Simulation summary

According to r2SCAN+rVV10, a polar o-phase (Pca21) Hf$_{0.5}$Zr$_{0.5}$O$_2$ (101) film with 8 layers of metal ions and vacuum on both sides (polar axis along c, alternating Hf and Zr planes, 3 H$_2$O adsorbed on each surface and 1 H⁺ transferred from the positive to the negative surface per 37 Å² cell) (remark: not checked against measurements) has a mean bond length in cation layer 7 (counted from the polarization's positive face) of 2.143 Å and a mean bond length in cation layer 8 (counted from the polarization's positive face) of 2.122 Å.
According to HSE06 on r2SCAN geometries, 30° Shockley partial dislocation with an Fe interstitial in Si (No. 227) (Burgers vector 1/6⟨112⟩, line along ⟨110⟩, glide plane (111), core structure: glide set, with its core atoms paired along the line, one defect per 15.4 Å of line) (remark: the same calculation in r2SCAN missed its lab check; for the charge and state that HSE06 prefers) has a binding energy to the dislocation (positive if they attract, Fermi level 0.16 eV above the valence band) of 0.11 eV and a binding energy to the dislocation (positive if they attract, Fermi level 1.11 eV above the valence band) of 0.24 eV.
According to r2SCAN + Boltzmann transport with a constant mean free path, CuSe$_2$ (No. 58) (after r2SCAN structural relaxation, unit cell with c < a < b) (remark: not checked against measurements) has a transverse orbital magnetoresistance Δρ/ρ (averaged over three axes, with field times mean free path at 100 T nm) of 0.34 %, a transverse orbital magnetoresistance Δρ/ρ (averaged over three axes, with field times mean free path at 1000 T nm) of 13 %, a longitudinal orbital magnetoresistance Δρ/ρ (averaged over three axes, with field times mean free path at 100 T nm) of 0.22 % and a longitudinal orbital magnetoresistance Δρ/ρ (averaged over three axes, with field times mean free path at 1000 T nm) of 7.2 %.
According to rev-vdW-DF2, HCHO adsorbed on Si-terminated tetragonal MoSi2(112) has a shortest bond from adsorbate C to surface Si of 1.94 Å, a shortest bond from adsorbate O to surface Si of 1.70 Å, a C-H bond length within the adsorbate of 1.10 Å and a C-O bond length within the adsorbate of 1.45 Å.
At the ωB97X-D3(BJ) level, gaseous Zr(OH)2⁻ (doublet, anion of: dihydroxozirconium) shows a Hirshfeld charge on the Zr atom of -0.34 e, a Hirshfeld charge on each hydroxo ligand of -0.33 e, a Hirshfeld spin population on the Zr atom of 1.00 and a Hirshfeld spin population on each hydroxo ligand of 0.00.
At the ωB97M-V//ωB97X-D3(BJ) level, the gas-phase dissociation SiMeCl2⁺ → SiMeCl⁺ + Cl (remark: not checked against measurements) shows a dissociation energy at 0 K of 4.68 eV.
At the r2SCAN+rVV10 level, the reaction O-H* + O-Zr(C5H5)(NMe2)2* → (O)2Zr(C5H5)(NMe2)* + HNMe2 (later ligand exchange; following O-H* + ZrCp(NMe2)3 → O-Zr(C5H5)(NMe2)2* + HNMe2; the grafted Zr is bonded to one O of the surface) on amorphous SiO$_2$ surface with an OH density of 4.1 nm⁻² (1.45 nm² supercell) (remark: one patch of a glass that a learned potential made) shows a zero-point correction to the activation barrier of -0.10 eV and a zero-point correction to the reaction energy (to the separated products) of -0.02 eV.
According to ωB97M-V//ωB97X-D3(BJ), the gas-phase dissociation GaH2F⁺ (rearranged) → GaHF⁺ + H (remark: not checked against measurements) has a dissociation energy at 0 K of 1.93 eV.
According to ωB97M-V/SMD//B3LYP-D4 with no outer waters, [TeO(C$_2$H$_4$NO$_2$)(OH)$_4$]- in aqueous media (octahedral, singlet, ligand bound by 1 amine N; ligand, in any protonation state: glycinate) has a Wiberg bond order from Te to the ligand's amine N of 0.38, a Wiberg bond order from Te to oxo of 0.92, a lowest Wiberg bond order from Te to hydroxide of 0.56 and a highest Wiberg bond order from Te to hydroxide of 0.64.
At the a mean-field microkinetic model on RPBE//rev-vdW-DF2 (worse than guessing on published processes) level, Ta(CH3O)5/AlCl3/H2 thermal ALD of Al3Ta (dosed in that order) on Al-terminated Al3Ta(110) (doses: 10 Pa for 2 s then 100 Pa for 10 s then 100 Pa for 10 s, with 5 s purges) (remark: this model missed its lab check; the model has no sink for the precursor's carbon, so any that stays limits growth; saturation is unsure, as dense layers rebuild the surface; no growth of Al3Ta, with solid Ta2C favoured; that may be false, as this functional puts deposition too far uphill) shows a net Al growth per cycle (100 °C) of 0.00 atoms/nm² and a net Ta growth per cycle (100 °C) of 0.00 atoms/nm².
At the r2SCAN+rVV10 level, the reaction HCl(g) → Cl(surface) + 1/2 H2(g) on bare W(110) following chlorine adsorption, 3.5 × 10¹⁴ cm⁻² Cl added (0.85 nm² supercell) (remark: this method missed its lab check) shows a mean reaction energy (from zero up to this coverage) of -2.12 eV.
According to scalar-relativistic r2SCAN, an isolated pair of neutral N and Zr atoms (lowest electronic state found) has a highest occupied orbital energy (1 Å apart) of -2.92 eV, a highest occupied orbital energy (1.1 Å apart) of -3.10 eV, a highest occupied orbital energy (1.2 Å apart) of -3.33 eV, a highest occupied orbital energy (1.3 Å apart) of -3.58 eV, a highest occupied orbital energy (1.4 Å apart) of -3.84 eV and a highest occupied orbital energy (1.5 Å apart) of -4.09 eV.
According to r2SCAN + one-dimensional multiphonon theory with HSE06 coupling, Ag on Ti's site in rutile TiO2 (P42/mnm) (net spin 0 μB at charge -1 and 1 μB at charge -2, in a metastable form at charge -2) (remark: the spin is unsure; a lower electronic state was found; depends on the cell's size; depends on where the coupling is taken; such values missed their lab check badly, and real capture can be far faster) has a direct multiphonon capture cross-section at 300 K (electron capture at charge -1) of 2e-17 cm².
According to RPBE//rev-vdW-DF2, BCl3 adsorbed on Rh(211) (remark: the same calculation in rev-vdW-DF2 missed its lab check) has an adsorption energy (negative if bound) of -0.64 eV and a formation energy (against HCl(g), BH3(g) and H2(g)) of -2.77 eV.
According to RPBE, the Ga$_{\mathrm{Al}}$ defect in Al (No. 225) (remark: the same calculation in PBEsol missed its lab check) has an isotropic principal value of the elastic dipole (positive if it expands the crystal) of 0.8 eV.
At the ωB97M-V//ωB97X-D3(BJ) level, the gas-phase dissociation dmp⁻ → (CH3)2NCH2CH2CH⁻ + H (parent molecule: 3-dimethylaminopropyl radical) (remark: not checked against measurements) shows a dissociation energy at 0 K of 4.00 eV.
At the CCSD(T)//ωB97X-D3(BJ) level, gaseous RhCp(CO) (name: carbonyl(cyclopentadienyl)rhodium) (remark: not checked against measurements; a ground state's spin is unsure) shows a vertical ionization energy of 7.03 eV, an adiabatic ionization energy of 6.84 eV, a vertical electron affinity of 1.22 eV and an adiabatic electron affinity of 1.56 eV.
According to r2SCAN-D4//ωB97X-D3(BJ), the gas-phase dissociative ionization e⁻ + Zn(SiCl3)Cl → ZnCl⁺ + SiCl3 + 2 e⁻ (remark: not checked against measurements) has a thermochemical threshold energy at 0 K of 12.01 eV.
According to TASK, H_i point defect near the interface of a-SiO$_2$ on a-InGaZnO$_4$ (on the a-SiO$_2$ side, 6.0 Å from interface 2, bonds: 1 O at charge +1, 1 Si at charge -1) (remark: one site in one model; one charge is only metastable; its depth differs with its charge; the same calculation in HSE06 missed its lab check) has a transition level above valence band of amorphous InGaZnO4 (+1/0) of 5.27 eV, a transition level above valence band of amorphous InGaZnO4 (+1/-1) of 3.91 eV and a transition level above valence band of amorphous InGaZnO4 (0/-1) of 2.56 eV.
According to r2SCAN-D4//ωB97X-D3(BJ), the reactant complex of the gas-phase ligand exchange NbH3Cp2 + Al(CH3)3 → NbH2(CH3)Cp2 + AlH(CH3)2 (calculated as a singlet) (remark: not checked against measurements) has an enthalpy at 298 K relative to the separated reactants of -68.2 kJ/mol.
At the r2SCAN+rVV10 on rescaled rev-vdW-DF2 geometries level, Si-terminated NiSi$_2$(111) with one Ni atom 0.7 Å below the surface replaced by C (C moves off-site on relaxation) (remark: the same calculation in rev-vdW-DF2 missed its lab check on pure metals) shows a substitution energy (C taken from gaseous CH4 minus 2 H2, Ni returned to ferromagnetic solid Ni) of 5.46 eV.
At the r2SCAN+rVV10 level, polar orthorhombic (Pca21) ZrO$_2$ with Yb on 18.8% of the cation sites and compensating vacancies on 4.69% of the O sites (no applied stress, random alloy modelled by one Zr$_{26}$Yb$_6$O$_{61}$ SQS, single-domain, axis convention: 1 the longest axis, 3 parallel to P on the fluorite-referenced branch) (remark: not checked against measurements; the polar phase is strongly distorted; functionals disagree widely) shows a piezoelectric constant d33 of 0.1 pm/V and a piezoelectric constant d33,f of a clamped film (along c) of -0.23 pm/V.
At the DD-PBE0 level, F_O in amorphous In-Ga-Zn-O (In:Ga:Zn = 2:2:1) (oxygen position formerly bound to four indium atoms at 2.10, 2.11, 2.16 and 2.65 Å, Fermi level at the bottom of the conduction band, relative to half a molecule each of F$_2$ and O$_2$) (remark: a learned potential made the glass; not checked against measurements; one site in one model; includes a lasting rearrangement of the glass) shows a formation energy (charge +1) of -0.45 eV and a formation energy (charge -1) of -0.53 eV.
According to LAK on r2SCAN geometries, a Zn atom (bonded to 4 O; to 5 O without the defect; 2.66 Å from the defect) at an O vacancy holding one H (charge -1; as H on metal; the missing O was bonded to 1 In, 1 Ga and 2 Zn; nearest metals Ga at 1.9 Å, Zn at 2.0 Å, In at 2.2 Å, Zn at 2.7 Å and Ga at 3.5 Å) in amorphous InGaZnO4 of low density (5.53 g/cm³) (remark: such values missed their lab check; a learned potential made the glass; it may ionize in a larger cell; metals trap two of the electrons, and in HSE06 such forms are almost never as stable as charge +1) has a quadrupole coupling C_Q of ⁶⁷Zn of -15.8 MHz.
At the scalar-relativistic CCSD(T) level, an isolated pair of neutral Sr and Ru atoms (lowest electronic state found, relative to the separate atoms) (remark: not checked against measurements) shows an interaction energy (0.45 Å apart) of 3433.7 eV, an interaction energy (0.5 Å apart) of 2457.3 eV, an interaction energy (0.6 Å apart) of 1368.2 eV, an interaction energy (0.7 Å apart) of 821.5 eV, an interaction energy (0.8 Å apart) of 505.6 eV and an interaction energy (0.9 Å apart) of 308.6 eV.
According to r2SCAN-D4/SMD//B3LYP-D4 with no outer waters, the formation of [Ti(C$_5$H$_7$O$_2$)(OH)$_3$(H$_2$O)] from [Ti(OH)$_4$(H$_2$O)$_2$] and C$_5$H$_8$O$_2$ in aqueous solution with release of 2 H$_2$O (ligand, in any protonation state: acetylacetonate) (remark: not checked against measurements, and ωB97M-V/SMD's mean absolute error on binding constants is 8.1 log units) has a log10 of the equilibrium constant at 25 °C of 10.9.
According to HSE06 on r2SCAN+rVV10 geometries, layered perovskite Sr$_2$TiO$_4$ (Ruddlesden-Popper type) with Ca occupying 1 of the Sr sites in every 4 formula units (stress-free, space group Cm) (remark: not checked against measurements) has a calculated band gap of 3.53 eV.
According to DFT-r2SCAN, wurtzite-structure AlN containing 16.7 at.% calcium and 16.7 at.% zirconium relative to total cations ((0001) film, ε$_{xx}$ = ε$_{yy}$ = -3%, single SQS cell (Al$_{32}$Ca$_8$Zr$_8$N$_{48}$), single ferroelectric domain) (remark: not checked against measurements) has a piezoelectric constant e33 of 1.01 C/m², a piezoelectric constant e31 of -0.89 C/m², a piezoelectric constant e15 of -0.60 C/m² and a piezoelectric constant e31,f of a clamped film of -1.33 C/m².
At the DFT-r2SCAN level, the As$_{\mathrm{Ga}}$–Be$_{\mathrm{Ga}}$ center in zinc-blende GaAs (charge -1, Cs symmetry, atom: the defect's Be, with 4 As as neighbours) shows a single-atom (Einstein) wavenumber (stiffest axis, with all other atoms held) of 460 cm-1, a single-atom (Einstein) wavenumber (middle axis, with all other atoms held) of 455 cm-1 and a single-atom (Einstein) wavenumber (softest axis, with all other atoms held) of 454 cm-1.
At the scalar-relativistic LDA level, an isolated Tc⁰–Ba⁰ atom pair (lowest-energy state found, with respect to the isolated atoms) (remark: not checked against measurements) shows an interaction energy (1.4 Å apart) of 40.44 eV, an interaction energy (1.5 Å apart) of 23.83 eV, an interaction energy (1.6 Å apart) of 13.13 eV, an interaction energy (1.8 Å apart) of 2.030 eV, an interaction energy (2 Å apart) of -1.878 eV and an interaction energy (2.2 Å apart) of -3.014 eV.
At the rev-vdW-DF2 level, Al-terminated RuAl(100) with one Ru atom 1.3 Å below the surface replaced by Ag shows a height of Ag above the clean surface's top atoms of -1.31 Å, a displacement of Ag from the lattice site of 0.05 Å, a distance from Ag to the nearest Al of 2.65 Å, a distance from Ag to the nearest Ru of 2.92 Å, a Bader charge of Ag of -1.07 e and a largest displacement of a host atom of 0.17 Å.
According to r2SCAN+SOC, HfBeSi (P63/mmc) (r2SCAN structure) has a product ρλ of resistivity and mean free path (constant mean free path, along a) of 67.2 ×10⁻¹⁶ Ω m², a product ρλ of resistivity and mean free path (constant mean free path, along c) of 53.7 ×10⁻¹⁶ Ω m² and a product ρλ of resistivity and mean free path (constant mean free path, from the conductivity's mean over directions) of 62.0 ×10⁻¹⁶ Ω m².